Computed values

## NiFe (Pmmn), (100) surface, 6.3 Å film
DFT (LDA) results
average DOS within approximately ±0.2 eV of the Fermi level: 1.138 states/eV per atom
spin polarisation in the vicinity of the Fermi level: -62.29 %
largest single-site spin moment (m_max): 2.921 μ_B

## wurtzite cadmium sulphide (P6_3mc, hexagonal), (10-10) slab, slab thickness = 7.3 Å
PBE0@PBE results
calculated minimum direct band gap: 3.160 eV
observed: bulk CdS (hexagonal, P63mc): band gap 2.42 eV

## boron nitride (P-6m2, hexagonal), V_N⁰ center (site 2 of 2), cell size N_atoms = 36
rev-vdW-DF2 results
total spin magnetic moment of the cell: 0.999 μ_B
largest single-site spin moment (m_max): 0.095 μ_B

## wurtzite AlN (P63mc), (10-10) surface, 16.2 Å film
HSE06@PBE results
calculated band gap E_g: 4.06 eV
observed: bulk AlN (2H, P63mc): band gap 6.2 eV (300 K)